Calculated properties

According to r2SCAN, the (100) surface of C15 HfZn2 (Fd-3m) (ending in Hf over 2 Zn) has a work function of 3.34 eV.
At the r2SCAN level, a cubic TaW7(100) slab (Im-3m) (outermost layer 4 W, subsurface TaW3) shows a work function of 4.16 eV.
According to r2SCAN, a cubic Ni2GaO4(110) slab (Fd-3m) (outermost layer a half layer of O, subsurface a half layer of NiO and NiGaO2) has a work function of 5.81 eV.
At the r2SCAN level, a tetragonal BaPtSi3(001) slab (I4mm) (outermost layer a half layer of Ba, subsurface Si) shows a work function of 1.95 eV.
According to r2SCAN, a cubic Mn3Co20B6(110) slab (Fm-3m) (outermost layer Mn3Co6B2, subsurface Co) has a work function of 4.36 eV.
According to r2SCAN, a C14 SrMg2(10-11) slab (outermost layer Mg, subsurface Mg and Mg) has a work function of 3.05 eV.
At the r2SCAN level, a tetragonal Hf2Ag(101) slab (I4/mmm) (outermost layer Hf, subsurface Hf) shows a work function of 3.63 eV.
At the r2SCAN level, a trigonal ordered Ba0.5Ca0.5ZnGe(10-12) slab (P-3m1) (outermost layer Ge, subsurface Zn) shows a work function of 3.19 eV.
At the r2SCAN level, a tetragonal CaCr2Al10(110) slab (P4/nmm) (outermost layer Al, subsurface Al and 2 Al) shows a work function of 4.30 eV.
According to r2SCAN, a hexagonal LaTiGe3(10-11) slab (P6_3/mmc) (outermost layer a half layer of Ge, subsurface Ti) has a work function of 4.38 eV.
According to r2SCAN, a monoclinic LiEu2IrO6(001) slab (P2_1/c) (outermost layer 2 O, subsurface LiIr) has a work function of 5.94 eV.
According to r2SCAN, a hexagonal DyPdZn(10-10) slab (P-62m) (outermost layer a half layer of Zn, subsurface Pd) has a work function of 3.76 eV.
According to r2SCAN, a tetragonal UNi2B2C(101) slab (I4/mmm) (outermost layer a half layer of U, subsurface Ni) has a work function of 2.56 eV.
According to r2SCAN, a tetragonal Sc4CON2(101) slab (I4/mmm) (outermost layer ScO, subsurface ScN) has a work function of 1.40 eV.
According to r2SCAN, the (111) surface of Co3CdN (Pm-3m) (ending in half a plane of N over Co3Cd) has a work function of 4.90 eV.
According to r2SCAN, a hexagonal LaCuIn(10-10) slab (P-62m) (outermost layer La, subsurface Cu) has a work function of 2.77 eV.
According to r2SCAN, a tetragonal Ba3Lu2O7(105) slab (I4/mmm) (outermost layer 4 O (out of 5 O), subsurface Ba) has a work function of 5.27 eV.
According to r2SCAN, a B1 ZrN(100) slab (outermost layer ZrN, subsurface ZrN) has a work function of 2.10 eV. In the lab, ZrN (Fm-3m) shows a work function of 3.9 eV.
At the r2SCAN level, a cubic Nb6SbTe(100) slab (Pm-3) (outermost layer a half layer of Nb2Te, subsurface Nb) shows a work function of 3.77 eV.
At the r2SCAN level, the (100) surface of Gd5Ru2 (C2/c) (ending in Gd over Ru) shows a work function of 2.72 eV.
According to r2SCAN, a trigonal NiAuIn2(10-10) slab (P-3m1) (outermost layer In, subsurface NiAu) has a work function of 4.01 eV.
At the r2SCAN level, a tetragonal Mg2Rh5GeB2(110) slab (P4/mbm) (outermost layer Mg (out of MgRh2), subsurface 2 Rh) shows a work function of 4.28 eV.
According to r2SCAN, a rhombohedral Sc4AgGaAl2(0001) slab (R-3m) (outermost layer Ag, subsurface Sc) has a work function of 3.72 eV.
According to r2SCAN, a monoclinic Ca3NbO6(10-2) slab (P2_1/c) (outermost layer O, subsurface Ca) has a work function of 4.49 eV.